1. Ca2RhIr3Sn4 (P-4m2), neutral Sn vacancy (site 2 of 3), 30-atom cell, from the pure elements: MACE-MPA-0 (machine-learned potential) defect formation enthalpy ΔHf 2.09 eV
2. B5P3AsSb (R3m), Ge substituting for P (site 3 of 3), 1 in 12: optB88-vdW (remark: doubtful: it includes the strain energy of another functional's geometry) ΔE_sub 1.53 eV